First-principles data

| compound | symmetry | method | remark | result |
|---|---|---|---|---|
| Zn₂InSbO₆ | R3 | G0W0 with the Wannier-Mott model (from r²SCAN) | with the binding by the Wannier-Mott model | calculated optical bandgap at the G0W0/BSE level 3.38 eV; lowest direct exciton energy (G0W0+BSE) 3.38 eV |
| Ca₂Pb₃O₈ | R-3m | G0W0 with the Bethe-Salpeter equation (from r²SCAN) | estimated for the indirect exciton, with the direct one at 2.33 eV | calculated optical bandgap at the G0W0/BSE level 2.24 eV |